Compound & System & Theory & Remark & Result \\
\hline
amorphous InGaZnO_x (In/Ga/Zn molar ratio 2/2/1) & Zn atom (bonded to 4 O at 1.91 to 2.05 Å), quenched structure 4, no defects & r2SCAN with semicore states & such values missed their lab check; a learned potential made the glass & quadrupole coupling C_Q of ⁶⁷Zn -17.4 MHz \\
amorphous In-Ga-Zn oxide (In:Ga:Zn = 2:1:1) & Zn atom (bonded to 4 O; 3.43 Å from the defect) at interstitial H (charge -1; as H on metal; nearest metals In at 1.8 Å, Ga at 2.4 Å, In at 2.6 Å, In at 3.2 Å and Zn at 3.4 Å) & HSE06 on r2SCAN geometries & such values missed their lab check; a learned potential made the glass; usually not the lowest form at this charge; includes a lasting rearrangement of the glass & quadrupole coupling C_Q of ⁶⁷Zn 27.2 MHz \\
a-InGaZnO$_{4}$ obtained at a quenching rate of 3 K ps⁻¹ & Zn atom (bonded to 5 O at 1.91 to 2.49 Å), quenched structure 5, no defects & HSE06 on r2SCAN geometries & such values missed their lab check; a learned potential made the glass & quadrupole coupling C_Q of ⁶⁷Zn 25.0 MHz \\
amorphous In-Ga-Zn oxide (In:Ga:Zn = 1:1:2) & Zn atom (bonded to 4 O; 3.42 Å from the defect) at an O vacancy (charge +2; the missing O was bonded to 2 In and 2 Zn; nearest metals Zn at 2.1 Å, In at 2.1 Å, In at 2.5 Å, Zn at 2.7 Å and Zn at 3.3 Å) & HSE06 on r2SCAN geometries & such values missed their lab check; a learned potential made the glass & quadrupole coupling C_Q of ⁶⁷Zn 28.8 MHz \\
amorphous In-Ga-Zn oxide (In:Ga:Zn = 5:1:6) & Zn atom (bonded to 4 O; to 5 O without the defect; 3.53 Å from the defect) at interstitial H (charge -1; as a hydroxyl; nearest metals In at 2.6 Å, Zn at 2.6 Å, In at 2.7 Å, Zn at 2.7 Å and In at 2.8 Å) & r2SCAN & such values missed their lab check; a learned potential made the glass; the structure isn't a minimum in HSE06; it may ionize in a larger cell; metals trap two of the electrons, and in HSE06 such forms are almost never as stable as charge +1 & quadrupole coupling C_Q of ⁶⁷Zn -21.2 MHz; field-gradient asymmetry η 0.28 \\
amorphous InGaZnO_x (In/Ga/Zn molar ratio 2/1/3) & Zn atom (bonded to 4 O; 3.87 Å from the defect) at interstitial H (charge -1; as H on metal; nearest metals Ga at 1.7 Å, Zn at 2.0 Å, Zn at 2.4 Å, Zn at 2.8 Å and Zn at 3.2 Å) & HSE06 on r2SCAN geometries & such values missed their lab check; a learned potential made the glass; usually not the lowest form at this charge & quadrupole coupling C_Q of ⁶⁷Zn -16.5 MHz \\
amorphous In-Ga-Zn oxide (In:Ga:Zn = 1:3:2) & Zn atom (bonded to 4 O at 1.90 to 2.17 Å), defect-free, quenched sample 7 & r2SCAN with semicore states & such values missed their lab check; a learned potential made the glass & quadrupole coupling C_Q of ⁶⁷Zn -29.6 MHz \\
amorphous indium-zinc oxide (2:1 In:Zn) & Zn atom (bonded to 4 O; 2.32 Å from the defect) at interstitial H (charge +1; as a hydroxyl; nearest metals Zn at 2.3 Å, In at 2.6 Å, In at 2.6 Å, Zn at 2.6 Å and In at 2.9 Å) & r2SCAN & such values missed their lab check; a learned potential made the glass & quadrupole coupling C_Q of ⁶⁷Zn -11.7 MHz; field-gradient asymmetry η 0.13 \\
amorphous indium-zinc oxide (1:3 In:Zn) & Zn atom (bonded to 4 O; 3.58 Å from the defect) at interstitial H (charge -1; as a hydroxyl; nearest metals Zn at 2.4 Å, In at 2.5 Å, Zn at 2.6 Å, In at 2.6 Å and Zn at 2.8 Å) & HSE06 on r2SCAN geometries & such values missed their lab check; a learned potential made the glass; metals trap two of the electrons, and in HSE06 such forms are almost never as stable as charge +1; includes a lasting rearrangement of the glass & quadrupole coupling C_Q of ⁶⁷Zn 45.0 MHz \\
amorphous InGaZnO_x (In/Ga/Zn molar ratio 1/1/4) & Zn atom (bonded to 3 O; to 4 O without the defect; 3.74 Å from the defect) at interstitial H (charge -1; as a hydroxyl; nearest metals Ga at 2.5 Å, In at 2.5 Å, In at 2.6 Å, In at 2.7 Å and Zn at 2.8 Å) & LAK on r2SCAN geometries & such values missed their lab check; a learned potential made the glass; it may ionize in a larger cell; metals trap two of the electrons, and in HSE06 such forms are almost never as stable as charge +1; includes a lasting rearrangement of the glass & quadrupole coupling C_Q of ⁶⁷Zn 54.1 MHz \\
amorphous InGaZnO_x (In/Ga/Zn molar ratio 1/3/6) & Zn atom (with a share of the trapped electrons; neighbours O at 1.99, 2.00 and 2.00 Å; nearest metal In at 2.59 Å; 4.65 Å from the defect) at interstitial H (charge -1; as a hydroxyl; nearest metals Zn at 2.4 Å, Zn at 2.7 Å, In at 2.7 Å, In at 2.7 Å and In at 2.8 Å) & HSE06 on r2SCAN geometries & such values missed their lab check; a learned potential made the glass; metals trap two of the electrons, and in HSE06 such forms are almost never as stable as charge +1; includes a lasting rearrangement of the glass & quadrupole coupling C_Q of ⁶⁷Zn 20.2 MHz; field-gradient asymmetry η 0.51 \\
amorphous InGaZnO_x (In/Ga/Zn molar ratio 10/1/1) & Zn atom (bonded to 5 O at 1.99 to 2.09 Å), quenched structure 4, no defects & HSE06 on r2SCAN geometries & such values missed their lab check; a learned potential made the glass & quadrupole coupling C_Q of ⁶⁷Zn 20.3 MHz \\
amorphous indium-zinc oxide (1:1 In:Zn) & Zn atom (bonded to 4 O at 1.92 to 2.16 Å), quenched structure 4, no defects & r2SCAN & such values missed their lab check; a learned potential made the glass & quadrupole coupling C_Q of ⁶⁷Zn 26.3 MHz; field-gradient asymmetry η 0.52 \\
amorphous In-Ga-Zn oxide (In:Ga:Zn = 3:1:2) & Zn atom (bonded to 4 O at 1.92 to 2.02 Å), defect-free, quenched sample 2 & HSE06 on r2SCAN geometries & such values missed their lab check; a learned potential made the glass & quadrupole coupling C_Q of ⁶⁷Zn 11.4 MHz \\
amorphous gallium-zinc oxide (1:2 Ga:Zn) & Zn atom (bonded to 4 O; 3.67 Å from the defect) at an O vacancy holding one H (charge -1; as H on metal; the missing O was bonded to 4 Zn; nearest metals Zn at 1.6 Å, Zn at 1.8 Å, Zn at 1.9 Å, Zn at 2.1 Å and Zn at 2.9 Å) & LAK on r2SCAN geometries & such values missed their lab check; a learned potential made the glass; it may ionize in a larger cell; metals trap two of the electrons, and in HSE06 such forms are almost never as stable as charge +1 & quadrupole coupling C_Q of ⁶⁷Zn 14.7 MHz \\
amorphous InGaZnO_x (In/Ga/Zn molar ratio 3/1/1) & Zn atom (with a share of the trapped electrons; neighbours O at 1.89, 1.98 and 2.27 Å; nearest metal Ga at 2.33 Å; 1.76 Å from the defect) at an O vacancy holding one H (charge -1; as H on metal; the missing O was bonded to 2 In and 1 Zn; nearest metals Ga at 1.1 Å, Zn at 1.8 Å, Zn at 2.0 Å, In at 3.3 Å and Zn at 3.4 Å) & HSE06 on r2SCAN geometries & such values missed their lab check; a learned potential made the glass; it may ionize in a larger cell; metals trap two of the electrons, and in HSE06 such forms are almost never as stable as charge +1 & quadrupole coupling C_Q of ⁶⁷Zn 36.7 MHz; field-gradient asymmetry η 0.81 \\